According to r2SCAN, Al3RhMg3Si2 (P-62m) has an energy of formation of -0.36 eV per atom. According to PBEsol, Ca2PtSi (P21/m) has a lattice constant a of 5.456 Å, a lattice constant b of 4.296 Å, a lattice constant c of 8.332 Å, a density of 5.282 g/cm³, a mean distance to the nearest neighbour of 2.658 Å and a β of the conventional cell of 102.4 °. According to HSE06, Zn substituting for Ni in UNiSn (F-43m) (1 in 8) has a spin polarisation near the Fermi level of 48.37 %, a net spin moment of the cell of 17.4 μB and a largest spin moment on one atom of 1.937 μB. According to r2SCAN+rVV10, a nanosheet of Ga8Te3Se5 (Cm) (layer number N = 1) has a cleavage energy of 0.25 J/m².